Simulation summary

D019 MoCo3 (0001) in P63/mmc, slab thickness = 4.1 Å | PBE | E_surf: 2.51 J m-2
thorium diantimonide (100) in P4/nmm, slab thickness = 10.9 Å | r2SCAN | E_surf: 1.07 J m-2
hcp nickel (0001) in P63/mmc, slab thickness = 16.3 Å | PBE | E_surf: 1.83 J m-2; vs measured: Ni (Fm-3m): mean surface energy = 2.28 J/m² (crystal-vapor)
rock salt rubidium chloride (001) in Fm-3m, slab thickness = 6.5 Å | PET-OMAD-S (machine-learned potential) | E_surf: 0.11 J m-2